[transition-state theory on r2SCAN+rVV10] Si-H/NH-terminated β-Si₃N₄(0001) (6.0 and 6.0 nm⁻², respectively), reaction Si-H* + aniline → Si-NHPh* + H2, 1.50 nm² supercell, gas pressure 10 Pa (remark: this method missed its lab check on sticking probabilities): Arrhenius activation energy of the reaction from the adsorbed state (250 °C) = 2.19 eV, log10 of the prefactor of the reaction from the adsorbed state in s⁻¹ (250 °C) = 12.2, log10 of the rate constant of the reaction from the adsorbed state in s⁻¹ (250 °C) = -8.9, log10 of the reverse rate constant in s⁻¹ (250 °C) = -12.4, log10 of the reaction probability per collision (250 °C) = -20.8